[phonons alone in PBEsol, at 300 K] hexagonal tungsten phosphide (P6̄m2): electronic mean free path ℓ at room temperature = 10.9 nm